DFT results

We ran r²SCAN on SnMoO4 [I41md] and found that its molybdenum site moment is 1.13 μB.